Computed values

With r2SCAN+rVV10, we obtain for Cs3AuO [P6_3/mmc] a magnetic moment per atom of 0.00 μB/atom.
With DFT-r2SCAN, we obtain for Sc4GaAs [I422] a magnetic moment per atom of 0.56 μB/atom.
With r2SCAN+rVV10, we obtain for GaTcI4Cl3 [P21/m] a magnetic moment per atom of 0.00 μB/atom.
Calculations on Gd2CoAl3 [P63/mmc] with DFT-r2SCAN yield a magnetic moment per atom of 2.37 μB/atom.
Calculations on MgTa3O5 [P-1] with DFT-r2SCAN yield a magnetic moment per atom of 0.00 μB/atom.
With r2SCAN+rVV10, we obtain for KNbS2 [P6_3/mmc] a magnetic moment per atom of 0.00 μB/atom.
Calculations on NpOsGa [Imma] with DFT-PBE yield a magnetic moment per atom of 0.00 μB/atom.
Calculations on SrCa2F6 [Immm] with r2SCAN+rVV10 yield a magnetic moment per atom of 0.00 μB/atom.
With r2SCAN+rVV10, we obtain for TiSeI [P2_1/m] a magnetic moment per atom of 0.00 μB/atom.
Calculations on (SeCl3)(SO3Cl) [P-1] with r2SCAN+D4 yield a magnetic moment per atom of 0.00 μB/atom.
As measured, EuRh3B2 (phase not stated) has a saturation moment per atom of 0.0933 μB (ground state). With DFT-PBE, we obtain for EuRh3B2 [P6/mmm] a magnetic moment per atom of 1.15 μB/atom.
Calculations on Cs3LiBS4 [C2/m] with DFT-r2SCAN yield a magnetic moment per atom of 0.00 μB/atom.
With DFT-r2SCAN, we obtain for Cu8PbSn [Cmcm] a magnetic moment per atom of 0.00 μB/atom.
Calculations on K2Mn2OS2 [I4/mmm] with r2SCAN+rVV10 yield a magnetic moment per atom of 0.00 μB/atom.
With DFT-HSE06, we obtain for TlPt2Se3 [P-3m1] a magnetic moment per atom of 0.00 μB/atom.
Calculations on Cs2ThBr6 [Fm-3m] with r2SCAN+rVV10 yield a magnetic moment per atom of 0.00 μB/atom.